Computed values

trigonal TiHf2Se3Te3 (P3m1, trigonal), P = 2 GPa by rev-vdW-DF2 => V/N 26 Å³ per atom
Mg4SnSiO8 (I-4) by PBEsol+D3(BJ) (remark: doubtful: it includes the strain energy of another functional's geometry) => ΔE_f -2.5 eV atom⁻¹
tetragonal Ga3BP4 (P-4m2, tetragonal) by TM => V/N 18 Å³ per atom
tetragonal Ga2AuLa3 (P4/mmm, tetragonal) by r²SCAN+D3(BJ)-ATM (remark: doubtful) => density of states within about 0.2 eV of the Fermi energy 0.852 states/eV per atom
hexagonal AgCaP (P6_3/mmc, hexagonal) by PET-OMAD-S (machine-learned potential) (remark: without LO-TO splitting) => highest optical phonon frequency at Γ 276 cm-1
PbSiO3 (Pm-3m), -3% biaxial strain in the (001) plane by HSE06 hybrid DFT => calculated smallest valence-to-conduction band gap at the same k-point 3.732 eV
tetragonal SnInAu2Ba (I-4m2, tetragonal) by HSE06 hybrid DFT => calculated energy band gap 0.0 eV
KNa2Au3As2 (R-3m) by DFT (PBEsol) => B_0 34 GPa